Calculated properties

## Ru(0001) surface with a 1/4 ML p(2×2) oxygen adlayer in hcp hollow sites, surface Ru atom (bonded to H and 9 Ru, and to C of the adsorbate; 1.2 Å below the adsorbate-free surface's top heavy atom) beside intact adsorbed (benzene)(1,3-cyclohexadiene)ruthenium, coverage 0.99 × 10¹⁴ cm⁻²
r2SCAN+rVV10 results
Ru-H bond distance: 1.91 Å
shortest Ru-Ru bond distance: 2.58 Å
d_max(Ru–Ru): 2.73 Å
bond length between surface Ru and adsorbate C: 2.40 Å

## bare RuAl (110) substrate, surface Ru atom (bonded to H, 6 Al and 4 Ru, and to C and Ga of the adsorbate; 0.2 Å above the adsorbate-free surface's top heavy atom) beside intact adsorbed GaEt3, coverage 1.00 × 10¹⁴ cm⁻²
r2SCAN+rVV10 results
remark: partly dissociated, with a bond stretched by over 18%; at best metastable, as a reacted form is lower
Ru-H bond distance: 2.03 Å
Ru-Al bond length (min): 2.56 Å
maximum Ru–Al bond length: 2.68 Å
shortest Ru-Ru bond distance: 2.92 Å
d_max(Ru–Ru): 3.12 Å
bond length between surface Ru and adsorbate C: 2.60 Å